r2SCAN on HSE06 geometries gives the complex formed by a germanium-on-aluminum substitution and a silicon-on-aluminum substitution in 2H-AlN (charge +1, spin 1/2, about Cs symmetry, nucleus: Al with 4 N at 1.88 to 1.90 Å, 3.13 Å from the atom with the most spin, mean of 2 alike) (remark: this charge is never the stable one; the isotropic part lacks core polarization) an a<sub>iso</sub>(²⁷Al) of -10.1 MHz and a b(²⁷Al) = (A<sub>∥</sub> − A<sub>iso</sub>)/2 of 0.26 MHz.
PBEsol on HSE06 geometries predicts that the complex formed by a calcium-on-aluminum substitution and a calcium-on-aluminum substitution in sapphire (Al<sub>2</sub>O<sub>3</sub>) (charge -1, spin 1/2, about C1 symmetry, nucleus: Al with 6 O at 1.84 to 1.99 Å, 1.85 Å from the atom with the most spin) (remark: the isotropic part lacks core polarization) has an a<sub>iso</sub>(²⁷Al) of -10.1 MHz and a b(²⁷Al) = (A<sub>∥</sub> − A<sub>iso</sub>)/2 of 0.86 MHz.